When the (110) facet of intermetallic Pt5Cu [C2/m, no. 12] (d_slab = 8.0 Å) is calculated with MEAM (force field), the surface energy γ is 2.05 J m-2.